First-principles data

At the HSE12 level, Tl2SrO2 (R-3m, No. 166) shows a calculated band gap Eg of 2.68 eV.
At the DFT-PBEsol level, In3Ru (P42/mnm, No. 136) (+2.4% uniaxial strain along [110]) shows a mean atomic volume of 22.2 Å³/atom.
At the hybrid DFT (HSE06) level, Zn5HgS4Te2 (R3, No. 146) (+1.5% shear strain between [11-20] and [0001]) shows a lowest zone-center optical phonon frequency (negative if imaginary) of 42.44 1/cm.
According to HSE12s, GaCd2CuS4 (I-4, No. 82) (remark: without LO-TO splitting) has a maximum zone-center phonon frequency (no LO-TO splitting) of 351 1/cm.
At the DFT-PBEsol level, Cr7Nb (I4/mmm, No. 139) shows a mean atomic volume of 12.0 Å³/atom.
According to DFT-PBEsol, Ca2AuBi (Fm-3m) has a Voigt–Reuss–Hill shear modulus of 26.01 GPa, a Young's modulus (Voigt–Reuss–Hill average) of 66.10 GPa, a C11 of 93.18 GPa, a C12 of 25.52 GPa, a C44 of 21.79 GPa and a Poisson's ratio (Voigt–Reuss–Hill average) of 0.271.
At the PET-OMat-S (machine-learned potential) level, rhombohedral barium bismuthate (R-3, No. 148) (-0.8% uniaxial strain along [0001]) shows an E(ε) − E(0) of 0.399 meV atom⁻¹ and a σ_uniaxial (tensile > 0) of -0.893 GPa.
At the DFT (r2SCAN) level, Pt2Ru (Immm, No. 71) shows a lowest zone-center optical phonon frequency (negative if imaginary) of 105.3 1/cm.
According to DFT (r2SCAN), InGa3PBi3 (Pmm2, No. 25) (on the lattice of InGa3PSb3) has an average nearest-neighbour interatomic distance of 2.590 angstrom and an average nearest-neighbor distance at the 4-coordinate Bi site of 2.700 angstrom.
At the GW (G0W0@PBEsol) level, SnRhTiLi (F-43m, No. 216) shows a calculated band gap Eg of 1.35 eV.
According to SevenNet-0 (machine-learned potential), ReK2RbO4 (I-4, No. 82) has a heat of formation of -1.61 eV per atom.
At the revTPSS level, PbNi3 (Pm-3m, No. 221) shows a density of states N(E) averaged over approximately EF ± 0.2 eV of 0.688 states/eV per atom and an average Fermi velocity of 1.408 10⁵ m/s.